{"formula": "La2SbP", "sg": "P4/mmm", "xc": "DFT (PBE)", "energy of mixing from LaP and LaSb in the Fm-3m structure [meV/atom]": 92.55}